Simulation summary

At the LAK level, rock-salt aluminum nitride(110) (15.7 Å thin film) shows an ionization energy of 4.70 eV. As measured, AlN (P63mc) has an ionisation energy of 9.5 eV (air-exposed epitaxial film, unchanged after sputter and anneal, synchrotron ARUPS).